Computed values

compound, symmetry, system, functional, ideal shear strength of the (001) planes along a [GPa], shear strain at the peak stress [%]
Ti3CdC2, P63/mmc, "plane: (0 0 1), along: 1 0 0", r2SCAN, 2.7, 6
Ruddlesden-Popper Al₂La₂SrO₇, -, "plane: (0 0 1), along: 1 0 0", r2SCAN, 15.6, 16
Os₄NiWSc₂B₂, "P4/mbm, tetragonal", "plane: (0 0 1), along: 1 0 0", r2SCAN, 28.7, 25
SrBe₃O₄ (strontium beryllium oxide), "P6̄2c, hexagonal", "plane: (0 0 1), along: 1 0 0", r2SCAN, 15.9, 38
LaPaB₈ (lanthanum protactinium boride), "P4₂/mnm, tetragonal", "plane: (0 0 1), along: 1 0 0", r2SCAN, 23.8, 20